DFT-r2SCAN predicts that a neutral silicon monovacancy (V_Si) in liberite (Li2BeSiO4) has a vacancy-induced change in total magnetic moment of 0.00 μB.
r2SCAN+U gives triclinic Ba8PrCr7F40 (P1, No. 1) an average volume per atom of 14 A^3/atom.
DFT-r2SCAN gives tetragonal LiHgAsO4 (I-4, No. 82) (remark: or more) an energy of the next band above the CBM at the same k-point, relative to the CBM of 5.00 eV.
r2SCAN+rVV10 gives triclinic Pd4Ag7Au (P1, No. 1) a formation energy per atom of -0.1 eV/atom.
DFT-r2SCAN gives orthorhombic CaLaAuSi3 (Fmmm, No. 69) an average volume per atom of 22 A^3/atom.
r2SCANh predicts that monoclinic Ag8Rh7SbS16 (Cm, No. 8) has an average volume per atom of 20 A^3/atom.
DFT-HSE06 predicts that tetragonal Ba3Ta2O7 (I4/mmm, No. 139) has a net magnetization of 0.1 μB per atom.
r2SCAN, against HSE06's band edges gives silicon replacing sulfur (Si_S) in tetragonal Cd5OS4 (I-4m2, No. 119) a defect emission peak energy of 0.00 eV and a classical barrier for nonradiative carrier capture of 0.00 eV.
DFT-r2SCAN gives the (010) surface of orthorhombic Y3GaO (Cmcm, No. 63) (remark: on (010), next to Y) a r²SCAN barrier height ΔE‡ for dissociating adsorbed H2 of 0.14 eV, an energy of dissociatively adsorbed H2 with adjacent fragments, using the r²SCAN functional of -2.30 eV and an ETS(H2 dissociation, r²SCAN) of -0.23 eV.
DFT-r2SCAN gives the (100) surface of cubic Sr3Ta4O12 (Im-3m, No. 229) a r2SCAN molecular adsorption energy of CH4 of -0.23 eV.
DFT-r2SCAN gives tetragonal ZrVN (P4/nmm, No. 129) a shear modulus of 145 GPa and a Young's modulus E of 360 GPa.
r2SCAN+rVV10 gives Zr5TaC6 (C2/m) a mass per unit volume of 7.78 g cm⁻³, a formation energy with respect to competing phases of -5 meV atom⁻¹, a cohesive energy per atom of 8.05 eV/atom and a DOS at EF of 0.17 per eV per atom.